cesium heptafluorotungstate(VI) in #205 by r²SCAN → density 4.97 g cm⁻³, energy above the lowest-energy combination of other phases -96 meV atom⁻¹, cohesion energy 4.67 eV/atom
FHf$_{12}$Mg$_{4}$N$_{15}$ in #139, spin-paired calculation by r²SCAN → density 11.23 g cm⁻³, cohesion energy 6.68 eV/atom, DOS at the Fermi level 0.164 per eV per atom
NdPd2Pt3 in P6/mmm by r²SCAN → density 14.30 g cm⁻³, energy above the lowest-energy combination of other phases -8 meV atom⁻¹, DOS at the Fermi level 0.74 per eV per atom
KPd$_{2}$ in #227 by r²SCAN → density 7.00 g cm⁻³, energy above the lowest-energy combination of other phases -49 meV atom⁻¹, cohesion energy 3.07 eV/atom, DOS at the Fermi level 0.60 per eV per atom
spinel ZnIn2O4 in Fd-3m by r²SCAN → density 6.71 g cm⁻³, energy above the lowest-energy combination of other phases 33 meV atom⁻¹, cohesion energy 4.28 eV/atom
perovskite-type BDyRh$_{3}$ by r²SCAN → density 11.04 g cm⁻³, energy above the lowest-energy combination of other phases -52 meV atom⁻¹, DOS at the Fermi level 0.60 per eV per atom
ZnMoO4 in P2/c by r²SCAN → density 5.72 g cm⁻³, energy above the lowest-energy combination of other phases -26 meV atom⁻¹, cohesion energy 5.06 eV/atom; vs experiment: ZnMoO4 (P-1): density = 4.34 g/cm³
FeSbTi in #216, spin-paired calculation by r²SCAN → density 7.32 g cm⁻³, cohesion energy 4.18 eV/atom, DOS at the Fermi level 2.21 per eV per atom
Cu8H in Fm-3m, no spin by r²SCAN → density 8.99 g cm⁻³, cohesion energy 3.67 eV/atom, DOS at the Fermi level 0.253 per eV per atom
Cu$_{2}$O$_{3}$Si in #19 by r²SCAN → density 5.19 g cm⁻³, energy above the lowest-energy combination of other phases 167 meV atom⁻¹, cohesion energy 5.08 eV/atom
CsCl-type iron monoaluminide, spin-paired calculation by r²SCAN → density 6.00 g cm⁻³, cohesion energy 4.20 eV/atom, DOS at the Fermi level 1.361 per eV per atom; vs experiment: FeAl (Pm-3m): density = 5.56 g/cm³
Sc5AsTe5 in C2/m by r²SCAN+rVV10 → density 5.42 g cm⁻³, energy above the lowest-energy combination of other phases 45 meV atom⁻¹, cohesion energy 4.76 eV/atom, DOS at the Fermi level 0.44 per eV per atom
AgCa$_{7}$F$_{48}$Nb$_{8}$ in #2 by r²SCAN → density 2.82 g cm⁻³, energy above the lowest-energy combination of other phases 51 meV atom⁻¹, cohesion energy 5.26 eV/atom, DOS at the Fermi level 0.33 per eV per atom
Ag2Al2Te3Se in C2 by r²SCAN+rVV10 → density 5.30 g cm⁻³, energy above the lowest-energy combination of other phases 15 meV atom⁻¹, cohesion energy 3.47 eV/atom
C$_{24}$ClN$_{8}$Ti$_{32}$ in #8, spin-paired calculation by r²SCAN → density 4.99 g cm⁻³, cohesion energy 6.89 eV/atom, DOS at the Fermi level 0.25 per eV per atom
O$_{13}$Ra$_{3}$V$_{4}$ in #15 by r²SCAN → density 5.11 g cm⁻³, energy above the lowest-energy combination of other phases -3 meV atom⁻¹, cohesion energy 5.92 eV/atom
Ca$_{3}$Se$_{4}$Sn in #166 by r²SCAN+rVV10 → density 4.38 g cm⁻³, cohesion energy 4.45 eV/atom
Y5Ir2Au in I4/mcm by r²SCAN → density 8.71 g cm⁻³, energy above the lowest-energy combination of other phases 2 meV atom⁻¹, cohesion energy 5.60 eV/atom, DOS at the Fermi level 0.61 per eV per atom
HZr$_{36}$ in #156, spin-paired calculation by r²SCAN → density 6.42 g cm⁻³, cohesion energy 5.60 eV/atom, DOS at the Fermi level 0.788 per eV per atom
AgAlTe$_{4}$Zn$_{2}$ in #121 by r²SCAN → density 5.44 g cm⁻³, energy above the lowest-energy combination of other phases 5 meV atom⁻¹, cohesion energy 2.81 eV/atom
C$_{16}$Ta$_{8}$VZr$_{7}$ in #2 by r²SCAN → density 10.23 g cm⁻³, energy above the lowest-energy combination of other phases 25 meV atom⁻¹, cohesion energy 8.03 eV/atom, DOS at the Fermi level 0.26 per eV per atom
Ge$_{2}$Sb$_{3}$Sn in #12 by optB86b-vdW → density 5.82 g cm⁻³, energy above the lowest-energy combination of other phases 68 meV atom⁻¹, DOS at the Fermi level 0.09 per eV per atom
Bi$_{2}$Ca$_{4}$O in #139 by r²SCAN → density 5.33 g cm⁻³, energy above the lowest-energy combination of other phases -59 meV atom⁻¹, cohesion energy 3.98 eV/atom
PbSb$_{31}$Si$_{16}$Zn$_{16}$ in #5 by HSEsol → density 5.28 g cm⁻³, energy above the lowest-energy combination of other phases 61 meV atom⁻¹